Calculated properties

formula & space group & case & theory & formation energy [eV] \\
\hline
trigonal Ba$_{2}$Sr$_{7}$ & P-31m & neutral $\mathrm{Ba_{Sr}}$ center (next to 2 Ba and 10 Sr), 27-atom supercell, Sr-rich conditions & r2SCAN meta-GGA & -0.1 \\